{"compound": "Li5NBr2", "space_group": "Immm", "system": "at 8 GPa", "method": "GGA-PBEsol", "computed band gap [eV]": 2.30}
{"compound": "zinc-blende BeS", "space_group": "F-43m", "method": "LC-ωPBE", "computed band gap [eV]": 8.85, "experiment": "band gap 5.5 eV"}
{"compound": "trigonal SnHfSSe₃", "space_group": "P3m1", "method": "HSE06+D3(BJ)", "computed band gap [eV]": 0.99}
{"compound": "trigonal TiSi₂C₃", "space_group": "P3m1", "method": "evGW0@r2SCAN", "computed band gap [eV]": 1.82}